Simulation summary

According to HISS, CdLa2MnO6 (R3) (R3 order with 57% unlike pairs) has a theoretical electronic band gap of 4.17 eV.

At the DD-RSH-CAM level, Tl₂VSCl₅ (I4mm, no. 107) (lattice fixed to that of Tl₂TaSCl₅) shows a theoretical electronic band gap of 3.18 eV.

According to hybrid DFT (HSE06), In₅GaP₃Sb₃ (P3m1, no. 156) (lattice fixed to that of In₅GaAs₃Sb₃) has a theoretical electronic band gap of 0.00 eV.

According to HISS+SOC, Rb2TiWN4 (I-4) (+2% biaxial strain in the (001) plane) has a theoretical electronic band gap of 3.16 eV.